DFT results

Calculations on adsorbed N2H4 on Mo(321) with r²SCAN+rVV10//rev-vdW-DF2 (remark: the same calculation in rev-vdW-DF2 missed its lab check on binding energies) yield a harmonic Gibbs free energy of adsorption at 10 Pa and 200 °C of -0.79 eV, a harmonic Gibbs free energy of adsorption at 10 Pa and 300 °C of -0.54 eV and a harmonic Gibbs free energy of adsorption at 10 Pa and 400 °C of -0.29 eV.